Simulation summary

- amorphous In-Zn mixed oxide with a molar In-to-Zn ratio of 5:1, In atom (bonded to 6 O; to 5 O without the defect; 2.70 Å from the defect) at interstitial H (charge -1; as a hydroxyl; nearest metals In at 2.4 Å, In at 2.7 Å, In at 2.8 Å, In at 2.8 Å and Zn at 3.2 Å): r2SCAN (remark: not checked against measurements; a learned potential made the glass; it may ionize in a larger cell; metals trap two of the electrons, and in HSE06 such forms are almost never as stable as charge +1; includes a lasting rearrangement of the glass; without the cell's charged background, about 0.2 eV higher per unit of positive charge; with the core hole its sign may differ) initial-state In 1s binding-energy shift (relative to its element's mean in the defect-free film) 0.34 eV, initial-state In 1s binding-energy shift (relative to the same atom without the defect) 0.06 eV
- amorphous In-Zn mixed oxide with a molar In-to-Zn ratio of 2:1, In atom (bonded to 6 O; 2.56 Å from the defect) at interstitial H (charge -1; as a hydroxyl; nearest metals Zn at 2.5 Å, In at 2.6 Å, In at 2.6 Å, Zn at 2.7 Å and In at 2.9 Å): r2SCAN (remark: not checked against measurements; a learned potential made the glass; it may ionize in a larger cell; metals trap two of the electrons, and in HSE06 such forms are almost never as stable as charge +1; includes a lasting rearrangement of the glass; without the cell's charged background, about 0.2 eV higher per unit of positive charge; with the core hole its sign may differ) initial-state In 1s binding-energy shift (relative to its element's mean in the defect-free film) -0.07 eV, initial-state In 1s binding-energy shift (relative to the same atom without the defect) 0.31 eV
- amorphous In-Ga mixed oxide with a molar In-to-Ga ratio of 3:1, In atom (neighbours O at 2.01, 2.04, 2.05, 2.23 and 2.43 Å; nearest metal Ga at 3.28 Å; 2.23 Å from the defect) at an O vacancy (charge +2; the missing O was bonded to 3 In and 1 Ga; nearest metals In at 1.9 Å, In at 2.2 Å, Ga at 2.4 Å, In at 2.6 Å and In at 3.3 Å): r2SCAN (remark: not checked against measurements; a learned potential made the glass; without the cell's charged background, about 0.2 eV higher per unit of positive charge; with the core hole its sign may differ) initial-state In 1s binding-energy shift (relative to its element's mean in the defect-free film) 0.50 eV, initial-state In 1s binding-energy shift (relative to the same atom without the defect) 0.83 eV